Simulation summary

## Sc3CoAg2 (Cmmm), (001) in-plane biaxial strain of +2.4%
r²SCAN results
length of lattice vector a: 4.745 Å
b lattice parameter: 14.19 Å
lattice parameter c: 6.630 Å
density ρ: 6.096 g/cc
average nearest-neighbour interatomic distance: 2.786 Å
shortest bond length from Sc to its first coordination sphere: 2.690 Å

## zinc-blende CdS
r²SCAN results
single-crystal elastic constant C44: 25.76 GPa
isotropic Poisson ratio (VRH): 0.373
polycrystalline longitudinal sound velocity: 4.217 km s⁻¹
transverse elastic wave velocity in the polycrystal: 1.900 km s⁻¹
Debye temperature Θ_D from the average sound velocity: 216.9 K
expt.: CdS (P63mc): Poisson's ratio 0.38, transverse speed of sound 1.76 km/s; CdS (wurtzite, P63mc): longitudinal speed of sound 4.24 km/s, Debye temperature 219 K (0 K)

## MnCo4Al5 (P4/mmm), +1.5% uniaxial deformation along [100]
GGA-PBEsol results
atomic volume: 11.6 A^3/atom

## Te3As4 (R-3m), -1.2% biaxial strain in the (0001) plane
r²SCAN+D3(BJ) results
remark: doubtful: the average over energy may be far from the value at the Fermi level itself, and can even change the other way
DOS near E_F (about ±0.2 eV): 0.135 states/eV per atom

## FePd7 (Fm-3m), (110) in-plane biaxial strain of +2.25%
LDA results
atomic volume: 14.3 A^3/atom

## In2GaBNP3 (P1), +2% biaxial strain in the (010) plane
GGA-PBEsol results
atomic volume: 17.8 A^3/atom

## ordered Hf0.5Zr0.5S1.5Se0.5 (Pm)
rev-vdW-DF2 results
remark: doubtful: two programs disagree under rev-vdW-DF2
orientationally averaged effective hole mass (harmonic average): 0.421 m₀

## In2Al3AsBi4 (R3m)
GGA-PBEsol results
single-crystal elastic constant C44: 17.88 GPa
isotropic Poisson ratio (VRH): 0.301
polycrystalline longitudinal sound velocity: 3.324 km s⁻¹
transverse elastic wave velocity in the polycrystal: 1.773 km s⁻¹
Debye temperature Θ_D from the average sound velocity: 185.2 K

## Ba6Se4S (C2/m), (100) in-plane biaxial strain of +1%
r²SCAN results
maximum first-shell S–neighbour separation r_max: 3.270 Å
ε_⊥ (normal to the (100) plane): -0.842 %

## CdZr3O (Cmcm), on the lattice of MgZr3O
TM results
computed band gap: 0.00 eV

## titanite-type CaGe2O5 (C2/c), at p = 12 GPa
HSE results
computed band gap: 5.32 eV

## Ta4CrFe3 (P4/mmm)
MS1 results
DOS near E_F (about ±0.4 eV): 0.694 states/eV per atom
spin polarization around the Fermi energy: 48.68 %
max. atomic spin moment m_s: 1.308 μ_B

## Ag2CuAlSe4 (I-4), +3.6% uniaxial deformation along [001]
r²SCAN results
average transverse strain: -1.519 %

## PdIn2F5 (P4/mmm), +1% biaxial strain in the (001) plane
PET-OMat-S (machine-learned potential) results
energy difference ΔE with respect to the unstrained lattice: 0.410 meV per atom
avg. in-plane stress (+ = tension): 0.323 GPa

## PbSnSeTe (Pmm2)
r²SCAN results
length of lattice vector a: 4.415 Å
b lattice parameter: 6.323 Å
lattice parameter c: 8.989 Å
density ρ: 7.048 g/cc
average nearest-neighbour interatomic distance: 3.018 Å
shortest bond length from Pb to its first coordination sphere: 3.014 Å

## Ba2CdH6 (I4/mmm)
LDA results
electron effective mass: 0.43 m₀

## VNi2Zn3 (P4/mmm), using the NbNi2Zn3 cell parameters
r²SCAN+rVV10 results
DOS near E_F (about ±0.2 eV): 0.578 states/eV per atom

## ScBiS3 (R3c), +2% biaxial strain in the (0001) plane, other dimensions held
GGA-PBEsol results
remark: doubtful
electron effective mass: 0.79 m₀

## C10H6O2 (P-1)
r²SCAN+rVV10+SOC results
remark: doubtful
orientationally averaged effective hole mass (harmonic average): 1.813 m₀

## ordered Cs0.5Li0.5O4Br0.5Cl0.5 (R3m)
GGA-PBEsol results
electron effective mass: 0.93 m₀

## Pd8SeS (P-4), +1.6% uniaxial strain along [100], other dimensions held
r²SCAN results
average nearest-neighbour interatomic distance: 2.419 Å
shortest bond length from Se to its first coordination sphere: 2.464 Å
maximum first-shell Se–neighbour separation r_max: 2.554 Å

## HfPtIn5 (P4/mmm)
vdW-DF-C09 results
atomic volume: 22.1 A^3/atom

## SnWO5 (C2)
HSE results
computed direct band gap: 3.947 eV

## ordered Na0.5Li0.5ScS2 (P3m1), (0001) in-plane biaxial strain of -3%
HSE results
electron effective mass: 0.68 m₀

## Sr4AsBr5 (C2/m)
mBEEF results
orientationally averaged effective hole mass (harmonic average): 0.983 m₀

## In5GaNAs5 (Cm)
TM results
DOS near E_F (about ±0.4 eV): 0.120 states/eV per atom

## NaGaCl3Br (Cm), ordered Cm structure with 44% unlike-atom pairs
HSE06+BSE results
E_B of the lowest-lying direct exciton: 1.624 eV
lowest bright exciton energy: 4.175 eV
BSE refractive index at 589 nm: 1.833

## AgAuNiSn (P3m1)
PBEsol+DMFT results
long-time d-shell moment in the paramagnet (maximum over sites): 0.059 μ_B
maximum short-time (τ = 0) d-shell moment: 0.952 μ_B
m*/m_band: 1.239

## Lu2ScInN (P4/mmm)
PET-OMat-S (machine-learned potential) results
G_H: 74.45 GPa
Young's modulus (Voigt–Reuss–Hill average): 177.7 GPa
single-crystal elastic constant C11: 195.0 GPa
single-crystal elastic constant C12: 42.80 GPa
single-crystal elastic constant C13: 52.23 GPa
single-crystal elastic constant C33: 186.1 GPa

## ordered VW0.5Mo0.5S4 (Imm2)
LDA results
computed band gap: 0.00 eV

## FeCoPI, sheet
r²SCAN results
remark: doubtful
length of lattice vector a: 3.710 Å
b lattice parameter: 3.768 Å
average nearest-neighbour interatomic distance: 2.228 Å
height difference Δz between the highest and lowest atoms: 2.674 Å
shortest bond length from I to its first coordination sphere: 2.460 Å
maximum first-shell I–neighbour separation r_max: 2.475 Å

## NbSiC2 (R3m)
r²SCAN results
E_f: 0.02 eV/atom